First-principles data

According to GGA-PBEsol, the CaBiO3(010) surface in P2_1/c, #14 (6.0 Å slab) has a γ_surf of 0.79 J m-2.

At the GGA-PBEsol level, the YCuSe2(11-20) surface in P3m1, #156 (8.1 Å slab) shows a γ_surf of 0.65 J m-2.

According to HSE, the CsHg2GaSe4(001) surface in I222, #23 (4.6 Å slab) has a γ_surf of 0.09 J m-2.

According to HSEsol, the BaScAuTe3(001) surface in P2_1/m, #11 (9.6 Å slab) (remark: doubtful: it includes the strain energy of another functional's geometry) has a γ_surf of 0.33 J m-2.

At the DFT-LDA level, the YCu2Ga2(100) surface in P4/nmm, #129 (8.1 Å slab) shows a γ_surf of 1.59 J m-2.

According to r²SCAN, the (10-10) surface of YCuPb in P63mc (3.9 Å film) has a γ_surf of 1.22 J m-2.

According to DFT-LDA, the CuHgSI(010) surface in Pna2_1, #33 (8.3 Å slab) (remark: doubtful: it includes the strain energy of another functional's geometry) has a γ_surf of 0.35 J m-2.

At the r²SCAN level, the (001) surface of Y2AgSe in Cmcm (8.3 Å film) shows a γ_surf of 1.08 J m-2.